At the HSE06 ΔSCF on r²SCAN+rVV10 geometries level, a C atom (in a molecule with no bond to the surface; bonded to 2 H, N and C; one of 2 alike) of intact adsorbed ethylenediamine on α-cristobalite SiO₂(101) surface with 4.9 single silanol groups per nm² (coverage 0.61 per nm²) (remark: not checked against measurements) shows a core-level C 1s binding-energy shift (relative to C bonded to 2 H, N and C in gaseous ethylenediamine) of 0.54 eV. At the PBEsol ΔSCF on r²SCAN+rVV10 geometries level, a C atom (in a molecule with no bond to the surface; bonded to 2 H and 2 C; one of 2 alike) of intact adsorbed BuNH2 on hydroxylated α-Al2O3(0001), with 15.3 bridging OH per nm² (coverage 0.73 per nm²) (remark: not checked against measurements) shows a core-level C 1s binding-energy shift (relative to C bonded to 2 H and 2 C in gaseous BuNH2, a mean over 2 such atoms) of -0.97 eV. At the PBEsol ΔSCF on r²SCAN+rVV10 geometries level, a C atom (bonded to 3 H and Si; one of 2 alike) of intact adsorbed SiMe2(NMe2)2 on F-terminated monoclinic HfO₂(001) (7.6 bridging F/nm²) (coverage 0.95 per nm²) (remark: not checked against measurements; one of several forms of this termination; the surface is metastable, as it has a lower form) shows a C 1s core-level shift with respect to C bound to 3 H and Si in gaseous bis(dimethylamino)dimethylsilane of 0.32 eV. At the r²SCAN ΔSCF on r²SCAN+rVV10 geometries level, a C atom (bonded to 3 H and O) of intact adsorbed MeOH on fluorinated rutile TiO₂(110) with terminal and bridging F coverages of 5.2 and 5.2 nm⁻² (coverage 0.87 per nm²) (remark: not checked against measurements; one of several forms of this termination; the surface is metastable, as it has a lower form) shows a C 1s ΔBE vs. C bonded to 3 H and O in MeOH gas of 0.43 eV, an initial-state part of the C 1s shift (relative to C bonded to 3 H and O in gaseous MeOH) of 1.94 eV and a final-state (screening) part of the C 1s shift (relative to C bonded to 3 H and O in gaseous MeOH) of -1.51 eV. According to r²SCAN ΔSCF on r²SCAN+rVV10 geometries, a C atom (bonded to H, 2 C and Co, and to Mo of the surface; one of 2 alike) of intact adsorbed CoCp2 on pristine Mo(110) (coverage 0.89 per nm²) (remark: not checked against measurements; partly dissociated, with a bond stretched by over 18%) has a XPS chemical shift of C 1s vs. C bonded to 4 H in CH₄(g) (adsorbate-free surface work function added) of -1.95 eV, a C 1s binding-energy shift excluding final-state relaxation, with the pre-adsorption surface work function added (reference: C bonded to 4 H in gas-phase CH₄) of 2.23 eV and a final-state (FS) term of the C 1s CLS (ref. C bound to 4 H in CH₄ gas, adsorbate-free surface WF added) of -4.18 eV. At the PBEsol ΔSCF on r²SCAN+rVV10 geometries level, a C atom (bonded to 3 H and N; one of 2 alike) of intact adsorbed HNMe2 on clean m-ZrO₂(1̄11) (coverage 0.75 per nm²) (remark: not checked against measurements) shows a ΔBE C 1s vs. HNMe2(g), C bonded to 3 H and N of -0.24 eV. At the PBEsol ΔSCF on HSE06 geometries level, a C atom (bonded to 1 H at 1.10 Å and 3 Si at 1.85 to 1.88 Å; bonded to the added H; 2.2 Å into the 4H-SiC from the interface) at a Si vacancy with added 2 H (charge -2; 2.2 Å into the 4H-SiC from the interface) in a stack of SiO₂/4H-SiC(112̄0) (remark: atoms' shifts narrowly missed their lab check; one small model of the interface) shows an EB(C 1s, with defect) − EB(C 1s, same atom without defect) of -1.14 eV, a C 1s initial-state shift referenced to the same atom without the defect of -1.41 eV and a ΔEB^final(C 1s), screening term only, vs. the same atom without the defect of 0.27 eV. At the HSE06 ΔSCF on r²SCAN+rVV10 geometries level, a C atom (in CHO2; bonded to H and 2 O) of the adsorbed product of the step OH* + HCOOH → O2CH* + H2O on hydroxylated hexagonal La2O3(0001), with 10.0 OH per nm² (coverage 0.83 per nm²) (remark: not checked against measurements; one of several forms of this termination; the surface is metastable, as it has a lower form; the product may have lower forms; a little less sure, as it converged slowly) shows a C 1s CLS (ref. C bonded to H and 2 O in HCOOH gas) of -3.07 eV. At the HSE06 ΔSCF on r²SCAN+rVV10 geometries level, a C atom (in C5H7O2, which has no bond to the surface; bonded to 3 H and C; one of 2 alike) of reacted acetylacetone (enol) (split into C5H7O2 (with no bond to the surface) and H (on N)) on β-Si₃N₄(101̄0) termination carrying 4.5 NH₂ + 4.5 NH per nm² (coverage 0.76 per nm²) (remark: not checked against measurements; other products may be lower) shows a core-level shift of C 1s with respect to the C bonded to 3 H and C in gaseous acetylacetone, averaged over 2 such atoms of -1.82 eV. According to HSE06 ΔSCF on r²SCAN+rVV10 geometries, a C atom (in C7H19N2Sn; bonded to H, 2 C and Sn) of the adsorbed product of the step O-H* + Sn(iPr)(NMe2)3 → O-Sn(iPr)(NMe2)2* + HNMe2 on hydroxylated wurtzite ZnO(0001) (5.6 bridging OH/nm²) (coverage 0.92 per nm²) (remark: not checked against measurements; the slab has an unscreened polarization field; the product may have lower forms) has a core-level C 1s binding-energy shift (relative to C bonded to H, 2 C and Sn in gaseous Sn(iPr)(NMe2)3) of -1.78 eV.